## TiGeSi(001) surface [C2/c], 8.6 Å thick film
DFT (PBEsol) results
electron work function: 3.89 eV

## In4AlAs5 [R3m]
PET-OMAD-S (machine-learned potential) results
lowest optical-branch frequency at the BZ center (negative for an imaginary mode): 31.18 1/cm

## 1T-NbS2 [P-3m1], neutral S vacancy, under +1% of biaxial strain in the (0001) plane, 27-atom cell, Nb-rich
DFT (PBE) results
remark: doubtful: it includes the strain energy of another functional's geometry
defect formation energy: 0.07 eV

## Li2O(111) surface [Fm-3m], 13.4 Å thick film
DFT (PBE) results
mean nearest-neighbor separation: 2.000 Å
extent of the slab's atomic coordinates along the surface normal: 11.96 Å
minimum interatomic distance: 1.989 Å